| crystal | symmetry | system | method | remark | result |
|---|---|---|---|---|---|
| Sn3P4 | #176 | - | PET-OMat-S (machine-learned potential) | - | lowest optical phonon at the zone centre (negative if imaginary) -113.5 cm⁻¹ |
| tistarite (titanium(III) oxide) | - | (10-10)-plane biaxial strain: +2% | PW91 | doubtful | density of states within about 0.2 eV of the Fermi level 0.473 states/eV per atom |
| SnSSe | - | two-dimensional crystal, biaxial strain ε∥ = +1.2% | GGA-PBEsol | - | calculated band gap 0.98 eV |
| FePb2TaO6 | #225 | (111)-plane biaxial strain: +2% | WC | doubtful | magnetic moment 0.50 μB/atom |